Calculated properties

At the DFT (LDA) level, a (001)-oriented film of ZrIr4Sn6 (thickness: approx. 10 Å, indexing: ordered cell, substitution: Pb for outermost Sn) shows a work function φ of 4.22 eV.
According to hybrid DFT (HSE06), the (100) facet of La6PtZn5 [Cmmm, orthorhombic] (7.8 Å thick) has a work function φ of 3.08 eV.
According to r2SCAN+rVV10, Cl substituting for S (site 2 of 2) in a sheet of NiCuS4 (1 in 24) has a work function φ of 5.26 eV.
At the BEEF-vdW level, a (101)-oriented film of ZrTiAg (≈10 Å thick, Ag → Zn substitution at the outermost Ag sites) shows a work function φ of 4.01 eV.
According to hybrid DFT (HSE06), a neutral H vacancy (VH) in a sheet of LuHCl (24-atom simulation cell) (remark: doubtful) has a work function φ of 3.68 eV.
According to DFT (r2SCAN), the (110) facet of MoNi2Cu [P4/mmm, tetragonal] (3.7 Å thick) has a work function φ of 4.72 eV.
At the HISS level, the (100) facet of In8Al [I4/mmm, tetragonal] (20.3 Å thick) shows a work function φ of 4.03 eV.
At the DFT (r2SCAN) level, the (110) facet of β-lead(IV) oxide (3.5 Å thick) (remark: doubtful) shows a work function φ of 6.52 eV.
According to r2SCAN+SOC, the (100) facet of Y2ZrP3 [I4/mmm, tetragonal] (3.9 Å thick) has a work function φ of 3.24 eV.
According to WC, the (010) facet of ZrTiN [C2/m, monoclinic] (9.5 Å thick) has a work function φ of 3.17 eV.
According to GAM, the (110) facet of Nb2VMo [Fm-3m, cubic] (8.9 Å thick) has a work function φ of 4.35 eV.
At the optB86b-vdW level, the (010) facet of Ba2PtSi [Amm2, orthorhombic] (10.1 Å thick) shows a work function φ of 2.78 eV.
At the DFT (r2SCAN) level, the (100) facet of CaPdAuAg [I-4m2, tetragonal] (4.2 Å thick) shows a work function φ of 3.48 eV.
According to DFT (r2SCAN), the (101) surface of Ca5Zn4Ga [P4/mmm] (14.2 Å film) has a work function φ of 3.20 eV.
According to r2SCAN+D3(BJ), the (110) facet of HfNbIn [I4mm, tetragonal] (12.5 Å thick) has a work function φ of 4.51 eV.
At the DFT (PBEsol) level, the (100) facet of Ti2NbGe2 [P4/mbm, tetragonal] (10.2 Å thick) shows a work function φ of 4.23 eV.
According to DFT (PBEsol), the (110) facet of MnFe2PdNi2 [P4/mmm, tetragonal] (3.7 Å thick) has a work function φ of 4.67 eV.
At the r2SCAN+D3(BJ) level, the (001) facet of Ca2W2N5 [C2/m, monoclinic] (17.1 Å thick) shows a work function φ of 2.78 eV.
According to r2SCAN+rVV10, the (100) facet of Mn2CoAl2B2 [Cmmm, orthorhombic] (5.7 Å thick) (remark: doubtful: the cells may differ in a second way, such as a distortion that only some of them made, so their differences needn't come from the stated change) has a work function φ of 4.28 eV.
According to DFT (PBEsol), the (111) facet of Mg6Bi2N [Fm-3m, cubic] (15.6 Å thick) has a work function φ of 3.53 eV.
At the DFT (r2SCAN) level, the (100) facet of Ru4Ir5 [I4/mmm, tetragonal] (8.1 Å thick) shows a work function φ of 4.62 eV.
At the mBEEF level, the (10-10) facet of Fe7GaAl4 [P-3m1, trigonal] (7.0 Å thick) (remark: doubtful: the cells may differ in a second way, such as a distortion that only some of them made, so their differences needn't come from the stated change) shows a work function φ of 4.49 eV.
According to HISS, the (010) surface of Ag5Al [Cmmm] (12.1 Å film) has a work function φ of 4.07 eV.
According to WC, the (0001) facet of Ag3Cu [P63/mmc, hexagonal] (9.1 Å thick) has a work function φ of 4.56 eV.
According to rev-vdW-DF2, the (10-10) facet of ScPd4Ga2Al [R-3m, rhombohedral] (3.8 Å thick) has a work function φ of 4.06 eV.
According to DFT (r2SCAN), the (010) facet of TiMoTaC3 [C2/m, monoclinic] (4.6 Å thick) has a work function φ of 3.96 eV.
According to DFT (LDA), the (100) facet of MgIrP [Pnma, orthorhombic] (12.7 Å thick) has a work function φ of 4.46 eV.
At the mBEEF level, the (100) facet of BaAg2Al2 [I4/mmm, tetragonal] (6.7 Å thick) shows a work function φ of 3.12 eV.
At the hybrid DFT (HSE06) level, the (010) facet of ZrTaC2 [Pmmn, orthorhombic] (9.1 Å thick) shows a work function φ of 3.43 eV.
At the DFT (LDA) level, a (11-20)-oriented film of Rb2K2BeAs2 (thickness: approx. 8 Å, indexing: ordered cell, substitution: Zn for outermost Be) shows a work function φ of 2.95 eV.
At the HSEsol level, a (110)-oriented film of Ti4AgZn (≈8 Å thick, Ag → Cu substitution at the outermost Ag sites) (remark: doubtful: the cells may be in different spin or electronic states, so their differences needn't come from the stated change) shows a work function φ of 3.76 eV.
At the DFT (r2SCAN) level, the (110) facet of Y2SbTe [P4/mmm, tetragonal] (15.3 Å thick) shows a work function φ of 3.16 eV.